Computed values

## Y2IrPd3 in R-3m, rhombohedral
TASK results
density of states N(E) averaged over approximately EF ± 0.2 eV: 0.696 states/eV per atom

## BaVNiP2 in I-4m2, tetragonal, -2% (001) biaxial strain
PBEsol+DMFT results
highest long-lived on-site d-electron moment in the paramagnetic (PM) phase: 0.722 μ_B
maximum equal-time d-shell moment: 1.969 μ_B
effective mass enhancement: 1.646

## TiPd in P4/nmm, tetragonal, at the lattice parameters of TiAu
WC results
density of states N(E) averaged over approximately EF ± 0.2 eV: 1.171 states/eV per atom
average vF: 2.506 10⁵ m/s

## PtPdSi2 in P21/m, monoclinic, -2% (100) biaxial strain
optB88-vdW results
density of states N(E) averaged over approximately EF ± 0.2 eV: 0.252 states/eV per atom
strain energy Es: 9.595 meV atom⁻¹
mean in-plane stress σ∥ (positive = tensile): -4.874 GPa

## Fe7InN2 in P4/mmm
SCAN results
remark: doubtful
heat of formation: -0.09 eV/atom

## SmSF in R-3m, rhombohedral
r2SCAN results
remark: doubtful: the run may have ended in a false, metastable or unconverged electronic or spin state
density of states N(E) averaged over approximately EF ± 0.2 eV: 1.963 states/eV per atom
spin polarisation of the electronic states near the Fermi level: 99.99 %

## B20 CrGe in P213
r2SCAN results
density of states N(E) averaged over approximately EF ± 0.2 eV: 0.530 states/eV per atom
spin polarisation of the electronic states near the Fermi level: -41.82 %
max. atomic spin moment ms: 2.096 μ_B

## Sr2IrPtSi2 in P-4m2, tetragonal, [100], [001] shear strain component = +5.4%
r2SCAN results
density of states N(E) averaged over approximately EF ± 0.2 eV: 0.296 states/eV per atom
strain energy Es: 4.848 meV atom⁻¹
shear stress σs: 1.165 GPa